Q: What does r2SCAN meta-GGA give for PSc3 in Pnma, no. 62?
A: The Sc 3d projected DOS at the Fermi level (states/eV per Sc atom) is 0.63 and the P 3p projected DOS at the Fermi level (states/eV per P atom) is 0.029.

Q: What does r2SCAN meta-GGA give for BiCa2Pd6 in C2/m, no. 12?
A: The Ca 3d projected DOS at the Fermi level (states/eV per Ca atom) is 0.21, the Pd 4d projected DOS at the Fermi level (states/eV per Pd atom) is 0.33, the Bi 6s projected DOS at the Fermi level (states/eV per Bi atom) is 0.080 and the Bi 6p projected DOS at the Fermi level (states/eV per Bi atom) is 0.72.